Relaxed structures from a DFT study of atomic H adsorbed on Si-terminated NbSi2(10-12) precovered with 9.8 Si per nm²

They can include metastable forms and reference structures, such as a clean host or a free molecule. Learned potentials proposed many of the starting structures, and made any amorphous part.

A slab (HNb27Si75), relaxed in rev-vdW-DF2 with the first 45 atoms held:
103
Lattice="14.3393 0 0 -4.658 10.7008 0 0 0 25" pbc="T T F"
Si 10.837 1.617 6
Si 6.56 2.243 6.037
Si -0.275 5.184 6
Si 9.787 5.81 6.037
Si 2.952 8.751 6
Si -1.325 9.377 6.037
Si 13.782 0.504 6.487
Si 2.67 4.071 6.487
Si 5.897 7.638 6.487
Nb 8.364 0.541 6.881
Si 4.105 1.081 6.863
Nb 11.592 4.108 6.881
Si 7.332 4.648 6.863
Nb 0.479 7.674 6.881
Si 10.559 8.215 6.863
Nb 0.284 2.986 7.313
Nb 3.511 6.553 7.313
Nb 6.738 10.12 7.313
Nb 1.702 0.082 7.744
Nb 4.929 3.648 7.744
Nb 8.156 7.215 7.744
Si 9.119 3.031 7.763
Si -1.993 6.598 7.763
Si 1.234 10.165 7.763
Si 12.238 1.901 8.138
Si 1.126 5.468 8.138
Si 4.353 9.035 8.138
Si 6.803 2.023 8.588
Si 2.526 2.649 8.626
Si 10.03 5.59 8.588
Si 5.753 6.216 8.626
Si -1.082 9.157 8.588
Si 8.981 9.783 8.626
Si 9.748 0.911 9.076
Si -1.364 4.478 9.076
Si 1.863 8.045 9.076
Nb 4.331 0.947 9.47
Si 0.071 1.487 9.451
Nb 7.558 4.514 9.47
Si 3.298 5.054 9.451
Nb 10.785 8.081 9.47
Si 6.525 8.621 9.451
Nb 10.589 3.393 9.901
Nb -0.523 6.96 9.901
Nb 2.704 10.526 9.901
Nb 12.004 0.488 10.333
Si 5.081 3.454 10.316
Si 8.303 7.014 10.311
Nb 4.108 7.628 10.347
Si -2.829 10.549 10.316
Nb 0.893 4.052 10.382
Si 8.229 2.283 10.668
Si 11.435 5.845 10.709
Si 0.283 9.418 10.711
Si 2.775 2.41 11.118
Si 4.958 10.139 11.138
Si 12.86 3.073 11.237
Si 6.004 6.01 11.167
Si 1.724 6.616 11.214
Si 9.234 9.57 11.155
Si 5.742 1.346 11.599
Si 8.94 4.882 11.651
Si -2.144 8.413 11.672
Si 2.47 8.977 11.962
Nb 0.272 1.346 12.103
Si 10.412 1.877 12.106
Si -0.747 5.466 12.147
Nb 6.769 8.508 12.078
Nb 3.591 4.944 12.154
Nb 3.362 0.205 12.371
Nb 6.559 3.768 12.416
Nb 9.777 7.383 12.419
Nb 7.946 0.82 12.786
Nb 11.096 4.448 12.893
Si 12.185 0.33 12.987
Si 4.293 7.453 12.973
Nb 0.08 8.051 12.969
Si 1.618 3.409 13.081
Si 4.222 2.621 13.249
Si 7.458 6.225 13.242
Si -3.57 9.783 13.31
Si 8.842 3.131 13.499
Si 1.354 5.719 13.516
Si 0.954 10.543 13.578
Si -2.293 6.724 13.724
Si 5.354 10.299 13.662
Si 12.841 2.827 13.766
Si 5.275 5.238 14.3
Si 8.323 8.597 14.309
Si 2.51 8.673 14.416
Si 13.915 0.264 14.71
Si -1.494 9.774 14.712
Si 6.027 7.658 14.775
Si 0.463 2.503 14.997
Si 9.836 6.737 15.028
Si 6.754 1.435 15.088
Si 7.016 3.811 15.144
Si 4.158 1.244 15.224
Si 9.385 4.452 15.383
Si 1.191 6.982 15.464
Si -1.104 7.64 15.54
Si 3.761 10.411 15.513
H 9.939 3.819 16.622

A slab (HNb27Si75), relaxed in rev-vdW-DF2 with the first 45 atoms held:
103
Lattice="14.3393 0 0 -4.658 10.7008 0 0 0 25" pbc="T T F"
Si 10.837 1.617 6
Si 6.56 2.243 6.037
Si -0.275 5.184 6
Si 9.787 5.81 6.037
Si 2.952 8.751 6
Si -1.325 9.377 6.037
Si 13.782 0.504 6.487
Si 2.67 4.071 6.487
Si 5.897 7.638 6.487
Nb 8.364 0.541 6.881
Si 4.105 1.081 6.863
Nb 11.592 4.108 6.881
Si 7.332 4.648 6.863
Nb 0.479 7.674 6.881
Si 10.559 8.215 6.863
Nb 0.284 2.986 7.313
Nb 3.511 6.553 7.313
Nb 6.738 10.12 7.313
Nb 1.702 0.082 7.744
Nb 4.929 3.648 7.744
Nb 8.156 7.215 7.744
Si 9.119 3.031 7.763
Si -1.993 6.598 7.763
Si 1.234 10.165 7.763
Si 12.238 1.901 8.138
Si 1.126 5.468 8.138
Si 4.353 9.035 8.138
Si 6.803 2.023 8.588
Si 2.526 2.649 8.626
Si 10.03 5.59 8.588
Si 5.753 6.216 8.626
Si -1.082 9.157 8.588
Si 8.981 9.783 8.626
Si 9.748 0.911 9.076
Si -1.364 4.478 9.076
Si 1.863 8.045 9.076
Nb 4.331 0.947 9.47
Si 0.071 1.487 9.451
Nb 7.558 4.514 9.47
Si 3.298 5.054 9.451
Nb 10.785 8.081 9.47
Si 6.525 8.621 9.451
Nb 10.589 3.393 9.901
Nb -0.523 6.96 9.901
Nb 2.704 10.526 9.901
Nb 12.001 0.482 10.348
Si 5.088 3.439 10.321
Si 8.295 7.019 10.314
Si -2.824 10.546 10.315
Nb 0.89 4.063 10.398
Nb 4.108 7.624 10.375
Si 8.217 2.282 10.696
Si 11.431 5.851 10.684
Si 0.305 9.415 10.713
Si 2.789 2.405 11.075
Si 6.004 5.999 11.132
Si 9.238 9.578 11.146
Si 12.871 3.074 11.224
Si 1.718 6.638 11.206
Si 4.936 10.147 11.186
Si 5.754 1.337 11.621
Si 8.938 4.902 11.6
Si -2.111 8.415 11.661
Si 2.495 9.028 12.017
Nb 0.271 1.333 12.106
Si 10.425 1.879 12.11
Nb 3.547 4.909 12.061
Si -0.793 5.483 12.127
Nb 6.785 8.501 12.094
Nb 3.357 0.208 12.373
Nb 9.821 7.375 12.392
Nb 6.488 3.82 12.468
Nb 7.926 0.877 12.929
Nb 11.097 4.48 12.88
Si 12.149 0.311 13.023
Si 4.219 7.365 13.023
Nb 0.115 8.032 12.976
Si 1.792 3.2 13.163
Si 4.245 2.58 13.283
Si 7.396 6.205 13.258
Si -3.555 9.742 13.303
Si 8.942 3.241 13.436
Si 1.273 5.558 13.406
Si 0.962 10.445 13.561
Si 12.846 2.848 13.724
Si -2.272 6.748 13.698
Si 5.317 10.176 13.676
Si 5.148 5.309 14.187
Si 8.441 8.568 14.331
Si 2.487 8.379 14.501
Si 13.914 0.242 14.673
Si 9.34 6.148 14.668
Si 6.046 7.746 14.745
Si -1.466 9.697 14.686
Si 7.204 3.158 14.946
Si 0.414 2.478 15.008
Si 4.112 1.167 15.259
Si 6.649 0.944 15.38
Si 1.102 6.732 15.425
Si 9.747 4.013 15.612
H 4.599 5.011 15.555
Si -1.131 7.566 15.553
Si 3.757 10.076 15.615

A slab (HNb27Si75), relaxed in rev-vdW-DF2 with the first 45 atoms held:
103
Lattice="14.3393 0 0 -4.658 10.7008 0 0 0 25" pbc="T T F"
Si 10.837 1.617 6
Si 6.56 2.243 6.037
Si -0.275 5.184 6
Si 9.787 5.81 6.037
Si 2.952 8.751 6
Si -1.325 9.377 6.037
Si 13.782 0.504 6.487
Si 2.67 4.071 6.487
Si 5.897 7.638 6.487
Nb 8.364 0.541 6.881
Si 4.105 1.081 6.863
Nb 11.592 4.108 6.881
Si 7.332 4.648 6.863
Nb 0.479 7.674 6.881
Si 10.559 8.215 6.863
Nb 0.284 2.986 7.313
Nb 3.511 6.553 7.313
Nb 6.738 10.12 7.313
Nb 1.702 0.082 7.744
Nb 4.929 3.648 7.744
Nb 8.156 7.215 7.744
Si 9.119 3.031 7.763
Si -1.993 6.598 7.763
Si 1.234 10.165 7.763
Si 12.238 1.901 8.138
Si 1.126 5.468 8.138
Si 4.353 9.035 8.138
Si 6.803 2.023 8.588
Si 2.526 2.649 8.626
Si 10.03 5.59 8.588
Si 5.753 6.216 8.626
Si -1.082 9.157 8.588
Si 8.981 9.783 8.626
Si 9.748 0.911 9.076
Si -1.364 4.478 9.076
Si 1.863 8.045 9.076
Nb 4.331 0.947 9.47
Si 0.071 1.487 9.451
Nb 7.558 4.514 9.47
Si 3.298 5.054 9.451
Nb 10.785 8.081 9.47
Si 6.525 8.621 9.451
Nb 10.589 3.393 9.901
Nb -0.523 6.96 9.901
Nb 2.704 10.526 9.901
Nb 12.001 0.487 10.343
Si 5.067 3.442 10.305
Si 8.3 7.016 10.322
Si -2.83 10.55 10.316
Nb 0.89 4.056 10.384
Nb 4.107 7.629 10.363
Si 8.222 2.288 10.672
Si 11.428 5.843 10.703
Si 0.302 9.412 10.713
Si 2.772 2.405 11.11
Si 5.99 5.995 11.129
Si 9.233 9.571 11.148
Si 12.871 3.069 11.222
Si 1.722 6.617 11.217
Si 4.947 10.14 11.156
Si 5.748 1.337 11.604
Si 8.949 4.89 11.621
Si -2.115 8.431 11.636
Si 2.494 9.005 12.001
Nb 0.268 1.331 12.107
Si 10.404 1.891 12.124
Nb 3.574 4.921 12.144
Si -0.749 5.488 12.099
Nb 6.769 8.503 12.109
Nb 3.366 0.205 12.365
Nb 6.545 3.779 12.37
Nb 9.81 7.378 12.426
Nb 7.946 0.873 12.838
Si 12.165 0.317 12.996
Nb 11.093 4.488 12.97
Si 4.247 7.406 13.008
Nb 0.08 8.026 12.972
Si 1.647 3.345 13.105
Si 4.238 2.608 13.243
Si 7.316 6.176 13.239
Si -3.553 9.756 13.31
Si 8.848 3.233 13.511
Si 1.315 5.651 13.494
Si 0.972 10.497 13.566
Si 12.812 2.777 13.72
Si -2.311 6.818 13.734
Si 5.324 10.257 13.655
Si 5.232 5.115 14.345
Si 8.36 8.587 14.337
H 12.013 5.229 14.442
Si 2.47 8.541 14.477
Si 13.908 0.234 14.689
Si 9.221 6.238 14.698
Si -1.479 9.776 14.702
Si 6.002 7.659 14.78
Si 0.405 2.492 15.004
Si 7.011 3.582 15.073
Si 4.134 1.234 15.238
Si 6.689 1.236 15.225
Si 1.12 6.881 15.466
Si 3.741 10.281 15.542
Si -1.14 7.657 15.572
Si 9.576 4.108 15.677

A slab (HNb27Si75), relaxed in rev-vdW-DF2 with the first 45 atoms held:
103
Lattice="14.3393 0 0 -4.658 10.7008 0 0 0 25" pbc="T T F"
Si 10.837 1.617 6
Si 6.56 2.243 6.037
Si -0.275 5.184 6
Si 9.787 5.81 6.037
Si 2.952 8.751 6
Si -1.325 9.377 6.037
Si 13.782 0.504 6.487
Si 2.67 4.071 6.487
Si 5.897 7.638 6.487
Nb 8.364 0.541 6.881
Si 4.105 1.081 6.863
Nb 11.592 4.108 6.881
Si 7.332 4.648 6.863
Nb 0.479 7.674 6.881
Si 10.559 8.215 6.863
Nb 0.284 2.986 7.313
Nb 3.511 6.553 7.313
Nb 6.738 10.12 7.313
Nb 1.702 0.082 7.744
Nb 4.929 3.648 7.744
Nb 8.156 7.215 7.744
Si 9.119 3.031 7.763
Si -1.993 6.598 7.763
Si 1.234 10.165 7.763
Si 12.238 1.901 8.138
Si 1.126 5.468 8.138
Si 4.353 9.035 8.138
Si 6.803 2.023 8.588
Si 2.526 2.649 8.626
Si 10.03 5.59 8.588
Si 5.753 6.216 8.626
Si -1.082 9.157 8.588
Si 8.981 9.783 8.626
Si 9.748 0.911 9.076
Si -1.364 4.478 9.076
Si 1.863 8.045 9.076
Nb 4.331 0.947 9.47
Si 0.071 1.487 9.451
Nb 7.558 4.514 9.47
Si 3.298 5.054 9.451
Nb 10.785 8.081 9.47
Si 6.525 8.621 9.451
Nb 10.589 3.393 9.901
Nb -0.523 6.96 9.901
Nb 2.704 10.526 9.901
Nb 12 0.491 10.339
Si 5.071 3.441 10.307
Si 8.299 7.009 10.311
Si -2.828 10.546 10.313
Nb 0.889 4.062 10.398
Nb 4.104 7.631 10.368
Si 8.218 2.284 10.693
Si 11.425 5.848 10.697
Si 0.312 9.407 10.716
Si 2.781 2.406 11.088
Si 5.995 6.003 11.127
Si 9.235 9.578 11.138
Si 12.863 3.077 11.229
Si 1.721 6.633 11.212
Si 4.937 10.152 11.191
Si 5.762 1.335 11.616
Si 8.931 4.89 11.626
Si -2.115 8.415 11.662
Nb 0.265 1.334 12.104
Si 10.406 1.899 12.122
Nb 3.567 4.916 12.118
Si -0.796 5.484 12.133
Nb 6.8 8.508 12.051
Si 2.525 9.028 12.056
Nb 3.358 0.208 12.358
Nb 6.529 3.801 12.383
Nb 9.799 7.38 12.406
Nb 7.95 0.878 12.922
Nb 11.085 4.483 12.899
Si 12.147 0.324 12.996
Si 4.229 7.351 13.027
Nb 0.108 8.04 12.997
Si 1.71 3.272 13.122
Si 4.236 2.61 13.24
Si 7.302 6.205 13.249
Si -3.556 9.751 13.297
Si 1.274 5.597 13.434
Si 8.884 3.243 13.516
Si 0.95 10.474 13.56
Si 12.837 2.846 13.738
Si -2.283 6.752 13.706
Si 5.346 10.117 13.657
Si 8.376 8.593 14.294
Si 5.193 5.084 14.394
Si 2.425 8.293 14.528
Si 9.301 6.142 14.622
Si 13.904 0.241 14.665
Si 5.98 7.861 14.72
Si -1.49 9.716 14.671
Si 0.423 2.475 15.01
Si 7.017 3.447 15.019
Si 3.969 1.241 15.212
Si 6.459 1.176 15.371
Si 3.441 10.246 15.382
Si 1.049 6.689 15.494
Si -1.165 7.591 15.566
Si 9.521 4.072 15.732
H 4.328 10.227 16.588
